Computed values

Q: What does r²SCAN+rVV10 give for HfZrGe2O8 [P-1] (remark: doubtful: it includes the strain energy of another functional's geometry)?
A: The E_f is -2.82 eV/atom.

Q: What does LDA give for Nb2Te3Se3 [#6] (remark: doubtful: it includes the strain energy of another functional's geometry)?
A: The E_f is -0.51 eV/atom.

Task: estimate the PBEsol+D3 result for Na3Sr3P2Sb [P-62m] (remark: doubtful: it includes the strain energy of another functional's geometry).
Answer: E_f -0.94 eV/atom

Q: What does LDA give for C15 LaCo2 [#227] (remark: doubtful: it includes the strain energy of another functional's geometry)?
A: The E_f is 0.01 eV/atom.